{"compound": "MgO", "space_group": "Fm-3m", "system": "Ar migration by the interstitial mechanism, path: the lowest for long-range travel, charge 0", "method": "PBEsol", "remark": "a rival form or path lies close; not checked against measurements", "lowest principal component of the activation elastic dipole tensor, transition state minus the orientation average of the ground state (positive if the crystal expands) [eV]": -21.3, "intermediate principal value of the saddle-point elastic dipole tensor relative to the orientation-averaged ground state (positive = expansive) [eV]": 8.9, "highest principal value of the activation elastic dipole tensor (saddle point minus orientation-averaged ground state, positive for expansion) [eV]": 16.1}
{"compound": "monoclinic ZrO2", "system": "Ge(i) diffusion, path: the lowest for long-range travel within one plane, charge 0", "method": "PBEsol", "remark": "a rival form or path lies close; not checked against measurements", "lowest principal component of the activation elastic dipole tensor, transition state minus the orientation average of the ground state (positive if the crystal expands) [eV]": -0.9, "intermediate principal value of the saddle-point elastic dipole tensor relative to the orientation-averaged ground state (positive = expansive) [eV]": 4.7, "highest principal value of the activation elastic dipole tensor (saddle point minus orientation-averaged ground state, positive for expansion) [eV]": 27.2}
{"compound": "anatase (TiO2)", "system": "He(i) diffusion, path: the lowest for long-range travel, charge 0", "method": "HSE06", "remark": "not checked against measurements", "lowest principal component of the activation elastic dipole tensor, transition state minus the orientation average of the ground state (positive if the crystal expands) [eV]": -1.5, "intermediate principal value of the saddle-point elastic dipole tensor relative to the orientation-averaged ground state (positive = expansive) [eV]": 2.3, "highest principal value of the activation elastic dipole tensor (saddle point minus orientation-averaged ground state, positive for expansion) [eV]": 2.6}
{"compound": "Si2N2O", "space_group": "#36", "system": "Pt(i) diffusion, path: the lowest for long-range travel along one line, charge 0", "method": "r²SCAN", "remark": "a rival form or path lies close; not checked against measurements", "lowest principal component of the activation elastic dipole tensor, transition state minus the orientation average of the ground state (positive if the crystal expands) [eV]": -0.7, "intermediate principal value of the saddle-point elastic dipole tensor relative to the orientation-averaged ground state (positive = expansive) [eV]": 0.9, "highest principal value of the activation elastic dipole tensor (saddle point minus orientation-averaged ground state, positive for expansion) [eV]": 4.0}